Computed values

r2SCAN run on CoMo₂S₄ (space group C2/c, no. 15) finished: magnetization M = 0.00 μ_B/atom
r2SCAN+rVV10 run on C₈H₁₂Br₄Se (space group P-1, no. 2) finished: electron DOS mass mde = 3.0 m0, Nc at 300 K = 1.3e+20 cm^-3, energy offset of the second conduction band from the first = 0.04 eV, mh* = 11 m0, DOS effective mass m*_DOS (holes) = 7.9 m0, 300 K effective density of valence-band states NV = 5.6e+20 cm^-3
r2SCAN run on Ti₆NiAl₂ (space group P-62m, no. 189) finished: magnetization M = 0.00 μ_B/atom
r2SCAN+rVV10 run on RbLi₂ScSb₂ (space group P-3m1, no. 164) finished: principal EFG component Vzz at the Sb site = 0.97 ×10²¹ V/m², Sb-site field-gradient asymmetry parameter = 0.00, Sb NQCC (absolute value) = 12.7 MHz, highest zero-field quadrupole resonance frequency of the Sb nuclei = 3.82 MHz